Simulation summary

At the r2SCAN level, H interstitial at the perfect screw (0°) dislocation in germanium (Fd-3m) (Burgers vector 1/2⟨110⟩, line along ⟨110⟩, core structure: glide set, reconstructed with a double period, one defect per 16.1 Å of line) (remark: not checked against measurements) shows a core-site defect level (+1/0) above bulk Ev of 0.09 eV and a Fermi level above the bulk VBM at which the defect in the bulk changes between charge states +1 and -1 of 0.29 eV.